Computed values

harmonic transition-state theory on rev-vdW-DF2 predicts that the reaction Ru(EtCp)2* → Ru(cyclo[C(CH2CH3)CCHCHCH])(EtCp)* + H* on Ru(10-15) precovered with 11.8 H per nm² (periodic surface cell of 1.69 square nanometres) (remark: this method missed its lab check on clean surfaces' barriers; may be too fast, as any rise to the separated fragments isn't counted) has a log10 of the reaction probability per collision from the gas (300 °C, if the layer doesn't block it) of 0.0.
harmonic transition-state theory on RPBE//rev-vdW-DF2 predicts that the reaction MoHCp(CO)3* → MoHCp(CO)2* + CO* on Mo(110) precovered with 11.4 H per nm² (periodic surface cell of 1.75 square nanometres) (remark: the saddle has no imaginary mode on a rigid slab; DFT didn't follow the whole path; the saddle is mainly another motion than the bond's breaking; may be too fast, as any rise to the separated fragments isn't counted) has a log10 of the reaction probability per collision from the gas (300 °C, if the layer doesn't block it) of 0.0.